Computed values

## ScGaSb2S6 in #6
r2SCAN results
remark: doubtful: it relaxed to a cell whose proportions differ from the given one's by over 8%
lowest zone-centre optic mode frequency (negative when imaginary): 43.71 cm^-1
average high-frequency dielectric constant: 6.926
orientationally averaged refractive index in the long-wavelength limit: 2.632

## BaTiN2 in #122
PBEsol results
lowest zone-centre optic mode frequency (negative when imaginary): 83.75 cm^-1
average high-frequency dielectric constant: 7.832
orientationally averaged refractive index in the long-wavelength limit: 2.799
refractive index difference n_e − n_o: -0.157